Computed values

Calculations on barium thiosilicate (Ba2SiS4) in P21/m, no. 11 with PBEsol yield a direction-averaged optical dielectric constant of 5.079 and a static refractive index n(0) averaged over directions of 2.254.
Calculations on ordered InAl0.5Ga0.5Te3 in P1, no. 1 with PBEsol (remark: doubtful) yield a direction-averaged optical dielectric constant of 11.51 and a static refractive index n(0) averaged over directions of 3.392.
With r2SCAN, we obtain for CaAlSiO4F in C2/c, no. 15 a direction-averaged optical dielectric constant of 2.779 and a static refractive index n(0) averaged over directions of 1.667.
Calculations on Na3AlAsP in C2/m, no. 12 with r²SCAN+D3(BJ)-ATM yield a direction-averaged optical dielectric constant of 6.050 and a static refractive index n(0) averaged over directions of 2.460.
With r2SCAN, we obtain for Ba4SbCl5 in Immm, no. 71 (remark: doubtful: differences from other cells or methods may come from unequal k-meshes, smearings or other settings) a direction-averaged optical dielectric constant of 3.690.
Calculations on rhombohedral BaTiO3 in R3m with PBEsol yield a direction-averaged optical dielectric constant of 6.008, a static refractive index n(0) averaged over directions of 2.451 and a signed birefringence (n_ε − n_ω) of -0.091. When BaTiO3 (P4mm) is measured, the electronic permittivity is 5.8 (from n squared) and the size of the birefringence is 0.097 (single crystal, at 450 nm). When BaTiO3 (perovskite) is measured, the refractive index is 2.4 (optical).
With PBEsol, we obtain for Li2PbGeSe2S2 in Fmm2, no. 42 a direction-averaged optical dielectric constant of 9.045 and a static refractive index n(0) averaged over directions of 3.007.
With r²SCAN+D4, we obtain for Rb3CdH5 in I4/mcm, no. 140 a direction-averaged optical dielectric constant of 2.905, a static refractive index n(0) averaged over directions of 1.704 and a signed birefringence (n_ε − n_ω) of 0.024.
Calculations on Be2Al2Si2P5N in P1, no. 1 (-3.6% uniaxial strain along [100]) with r2SCAN (remark: doubtful) yield a direction-averaged optical dielectric constant of 8.676 and a static refractive index n(0) averaged over directions of 2.946.
With PBEsol, we obtain for Hf2ZrSiO8 in I-4, no. 82 a direction-averaged optical dielectric constant of 4.840, a static refractive index n(0) averaged over directions of 2.200 and a signed birefringence (n_ε − n_ω) of -0.074.
With PBEsol, we obtain for YInO3 in R3c a direction-averaged optical dielectric constant of 4.545, a static refractive index n(0) averaged over directions of 2.132 and a signed birefringence (n_ε − n_ω) of -0.053.
Calculations on Cu3AuI4 in P-43m, no. 215 with PBEsol (remark: doubtful) yield a direction-averaged optical dielectric constant of 7.772 and a static refractive index n(0) averaged over directions of 2.788.
With EV93, we obtain for strontium stannate (SrSnO3) in Imma, no. 74 (+2.25% shear strain between [010] and [100]) a direction-averaged optical dielectric constant of 4.091 and a static refractive index n(0) averaged over directions of 2.023.
With AK13, we obtain for SrHgF4 in P4/mmm, no. 123 a direction-averaged optical dielectric constant of 2.507, a strong-absorption edge at α = 10 × 10⁴ cm⁻¹ of 4.674 eV, a reflectance (589 nm) of 5.020 %, a refractive index at 589 nm of 1.577, an optical constant k at λ = 589 nm of 0.000 and a refractive index at 193 nm of 1.712.
Calculations on Ba3Be3AsP2H3 in R3, no. 146 with r²SCAN+D3(BJ) yield a direction-averaged optical dielectric constant of 8.092, a static refractive index n(0) averaged over directions of 2.845 and a signed birefringence (n_ε − n_ω) of -0.151.
Calculations on Sr2TaNO3 in Cmcm, no. 63 (-1.2% biaxial strain in the (010) plane) with PBEsol (remark: doubtful) yield a direction-averaged optical dielectric constant of 5.840 and a static refractive index n(0) averaged over directions of 2.417.